Simulation summary

- RbHoS2 in R-3m, (11-20) surface, 6.0 Å film: GGA-PBEsol (remark: not the ground state) ionization potential 4.01 eV
- SrGeV2O8 in C2/m, #12, (100) slab, 8.4 Å thin film: GGA-PBEsol ionization potential 6.49 eV
- BaCuSF (barium copper sulfur fluoride) in P4/nmm, #129, (100) slab, 12.1 Å thin film: GGA-PBEsol ionization potential 3.48 eV
- KCuH2 in C2/m, (110) surface, 12.5 Å film: GGA-PBEsol ionization potential 3.21 eV
- BaScCuTe3 in P21/m, #11, (110) slab, 7.6 Å thin film: mBEEF ionization potential 4.37 eV
- MgCd4Se2Te3 in Cm, (010) surface, 4.5 Å film: HISS ionization potential 6.44 eV
- CuIrS2 in P21/m, #11, (010) slab, 12.5 Å thin film: vdW-DF2 ionization potential 5.55 eV
- ZrNbNO3 in P21, #4, (100) slab, 5.0 Å thin film: HISS ionization potential 8.38 eV